Relaxed structures from a DFT study of WC (P-6m2); WC-type structure, in shear on (11-22) along [-1-123]

They can include metastable forms, forms that only their symmetry keeps from distorting, and reference structures, such as a clean host or a free molecule. Many lattices were held, and may come from another functional.

The crystal (WC), relaxed in r2SCAN with its shear strain held at 1.4% and its other strains free:
{"group": "C2", "cell": {"a": 2.888, "b": 5.05, "c": 2.852, "beta": 90.01}, "sites": [["C", "2b", 0, 0.6669, 0.5], ["W", "2a", 0, 0.9997, 0]]}

The crystal (WC), relaxed in r2SCAN with its shear strain held at 3.5% and its other strains free:
{"group": "C2", "cell": {"a": 2.855, "b": 5.057, "c": 2.879, "beta": 90.02}, "sites": [["C", "2b", 0, 0.3327, 0.5], ["W", "2a", 0, 0.0006, 0]]}

The crystal (WC), relaxed in r2SCAN with its shear strain held at 7% and its other strains free:
{"group": "C2", "cell": {"a": 2.802, "b": 5.064, "c": 2.927, "beta": 90.19}, "sites": [["C", "2b", 0, 0.3324, 0.5], ["W", "2a", 0, 0.0009, 0]]}

The crystal (WC), relaxed in r2SCAN with its shear strain held at 10.5% and its other strains free:
{"group": "C2", "cell": {"a": 2.752, "b": 5.072, "c": 2.977, "beta": 90.53}, "sites": [["C", "2b", 0, 0.3321, 0.5], ["W", "2a", 0, 0.0012, 0]]}

The crystal (WC), relaxed in r2SCAN with its shear strain held at 14% and its other strains free:
{"group": "C2", "cell": {"a": 2.707, "b": 5.074, "c": 3.031, "beta": 91.07}, "sites": [["C", "2b", 0, 0.3321, 0.5], ["W", "2a", 0, 0.0013, 0]]}

The crystal (WC), relaxed in r2SCAN with its shear strain held at 17.5% and its other strains free:
{"group": "C2", "cell": {"a": 2.667, "b": 5.075, "c": 3.089, "beta": 91.86}, "sites": [["C", "2b", 0, 0.332, 0.5], ["W", "2a", 0, 0.0013, 0]]}

The crystal (WC), relaxed in r2SCAN with its shear strain held at 21% and its other strains free:
{"group": "C2", "cell": {"a": 2.633, "b": 5.072, "c": 3.15, "beta": 92.91}, "sites": [["C", "2b", 0, 0.3321, 0.5], ["W", "2a", 0, 0.0013, 0]]}

The crystal (WC), relaxed in r2SCAN with its shear strain held at 24.5% and its other strains free:
{"group": "C2", "cell": {"a": 2.603, "b": 5.074, "c": 3.212, "beta": 94.33}, "sites": [["C", "2b", 0, 0.332, 0.5], ["W", "2a", 0, 0.0013, 0]]}

The crystal (WC), relaxed in r2SCAN with its shear strain held at 31.5% and its other strains free:
{"group": "C2", "cell": {"a": 2.562, "b": 5.101, "c": 3.341, "beta": 98.29}, "sites": [["C", "2b", 0, 0.3303, 0.5], ["W", "2a", 0, 0.0031, 0]]}

The crystal (WC), relaxed in r2SCAN with its shear strain held at 28% and its other strains free:
{"group": "C2", "cell": {"a": 2.58, "b": 5.085, "c": 3.276, "beta": 96.2}, "sites": [["C", "2b", 0, 0.3309, 0.5], ["W", "2a", 0, 0.0024, 0]]}

The crystal (WC), relaxed in PBEsol with its shear strain held at 1.4% and its other strains free:
{"group": "Amm2", "cell": {"a": 2.845, "b": 2.876, "c": 5.028}, "sites": [["C", "2b", 0.5, 0, 0.667], ["W", "2a", 0, 0, 0.9997]]}

The crystal (WC), relaxed in PBEsol with its shear strain held at 3.5% and its other strains free:
{"group": "C2", "cell": {"a": 2.843, "b": 5.035, "c": 2.871, "beta": 90.02}, "sites": [["C", "2b", 0, 0.3326, 0.5], ["W", "2a", 0, 0.0007, 0]]}

The crystal (WC), relaxed in PBEsol with its shear strain held at 7% and its other strains free:
{"group": "C2", "cell": {"a": 2.79, "b": 5.042, "c": 2.919, "beta": 90.19}, "sites": [["C", "2b", 0, 0.3321, 0.5], ["W", "2a", 0, 0.0012, 0]]}

The crystal (WC), relaxed in PBEsol with its shear strain held at 10.5% and its other strains free:
{"group": "C2", "cell": {"a": 2.741, "b": 5.047, "c": 2.97, "beta": 90.52}, "sites": [["C", "2b", 0, 0.3318, 0.5], ["W", "2a", 0, 0.0015, 0]]}

The crystal (WC), relaxed in PBEsol with its shear strain held at 14% and its other strains free:
{"group": "C2", "cell": {"a": 2.696, "b": 5.048, "c": 3.024, "beta": 91.05}, "sites": [["C", "2b", 0, 0.3316, 0.5], ["W", "2a", 0, 0.0017, 0]]}

The crystal (WC), relaxed in PBEsol with its shear strain held at 17.5% and its other strains free:
{"group": "C2", "cell": {"a": 2.657, "b": 5.047, "c": 3.081, "beta": 91.8}, "sites": [["C", "2b", 0, 0.3315, 0.5], ["W", "2a", 0, 0.0018, 0]]}

The crystal (WC), relaxed in PBEsol with its shear strain held at 21% and its other strains free:
{"group": "C2", "cell": {"a": 2.622, "b": 5.043, "c": 3.142, "beta": 92.8}, "sites": [["C", "2b", 0, 0.3314, 0.5], ["W", "2a", 0, 0.0019, 0]]}

The crystal (WC), relaxed in PBEsol with its shear strain held at 24.5% and its other strains free:
{"group": "C2", "cell": {"a": 2.593, "b": 5.041, "c": 3.205, "beta": 94.15}, "sites": [["C", "2b", 0, 0.3313, 0.5], ["W", "2a", 0, 0.002, 0]]}

The crystal (WC), relaxed in PBEsol with its shear strain held at 31.5% and its other strains free:
{"group": "C2", "cell": {"a": 2.549, "b": 5.061, "c": 3.332, "beta": 97.84}, "sites": [["C", "2b", 0, 0.3293, 0.5], ["W", "2a", 0, 0.0041, 0]]}

The crystal (WC), relaxed in PBEsol with its shear strain held at 35% and its other strains free:
{"group": "C2", "cell": {"a": 2.552, "b": 5.099, "c": 3.396, "beta": 102.08}, "sites": [["C", "2b", 0, 0.3234, 0.5], ["W", "2a", 0, 0.01, 0]]}

The crystal (WC), relaxed in PBEsol with its shear strain held at 28% and its other strains free:
{"group": "C2", "cell": {"a": 2.568, "b": 5.05, "c": 3.268, "beta": 95.9}, "sites": [["C", "2b", 0, 0.3301, 0.5], ["W", "2a", 0, 0.0032, 0]]}

The crystal (WC), relaxed in RPBE with its shear strain held at 1.4% and its other strains free:
{"group": "C2", "cell": {"a": 2.91, "b": 5.087, "c": 2.874, "beta": 90.01}, "sites": [["C", "2b", 0, 0.6669, 0.5], ["W", "2a", 0, 0.9997, 0]]}

The crystal (WC), relaxed in RPBE with its shear strain held at 3.5% and its other strains free:
{"group": "C2", "cell": {"a": 2.876, "b": 5.094, "c": 2.901, "beta": 90.02}, "sites": [["C", "2b", 0, 0.3327, 0.5], ["W", "2a", 0, 0.0006, 0]]}

The crystal (WC), relaxed in RPBE with its shear strain held at 7% and its other strains free:
{"group": "C2", "cell": {"a": 2.823, "b": 5.101, "c": 2.949, "beta": 90.19}, "sites": [["C", "2b", 0, 0.3323, 0.5], ["W", "2a", 0, 0.001, 0]]}

The crystal (WC), relaxed in RPBE with its shear strain held at 10.5% and its other strains free:
{"group": "C2", "cell": {"a": 2.773, "b": 5.108, "c": 3.0, "beta": 90.53}, "sites": [["C", "2b", 0, 0.3321, 0.5], ["W", "2a", 0, 0.0013, 0]]}

The crystal (WC), relaxed in RPBE with its shear strain held at 14% and its other strains free:
{"group": "C2", "cell": {"a": 2.728, "b": 5.11, "c": 3.055, "beta": 91.07}, "sites": [["C", "2b", 0, 0.332, 0.5], ["W", "2a", 0, 0.0013, 0]]}

The crystal (WC), relaxed in RPBE with its shear strain held at 17.5% and its other strains free:
{"group": "C2", "cell": {"a": 2.688, "b": 5.111, "c": 3.114, "beta": 91.85}, "sites": [["C", "2b", 0, 0.332, 0.5], ["W", "2a", 0, 0.0014, 0]]}

The crystal (WC), relaxed in RPBE with its shear strain held at 21% and its other strains free:
{"group": "C2", "cell": {"a": 2.654, "b": 5.108, "c": 3.175, "beta": 92.9}, "sites": [["C", "2b", 0, 0.332, 0.5], ["W", "2a", 0, 0.0013, 0]]}

The crystal (WC), relaxed in RPBE with its shear strain held at 24.5% and its other strains free:
{"group": "C2", "cell": {"a": 2.625, "b": 5.109, "c": 3.239, "beta": 94.31}, "sites": [["C", "2b", 0, 0.3319, 0.5], ["W", "2a", 0, 0.0014, 0]]}

The crystal (WC), relaxed in RPBE with its shear strain held at 31.5% and its other strains free:
{"group": "C2", "cell": {"a": 2.585, "b": 5.137, "c": 3.37, "beta": 98.25}, "sites": [["C", "2b", 0, 0.3303, 0.5], ["W", "2a", 0, 0.0031, 0]]}

The crystal (WC), relaxed in RPBE with its shear strain held at 28% and its other strains free:
{"group": "C2", "cell": {"a": 2.602, "b": 5.12, "c": 3.303, "beta": 96.18}, "sites": [["C", "2b", 0, 0.3308, 0.5], ["W", "2a", 0, 0.0025, 0]]}
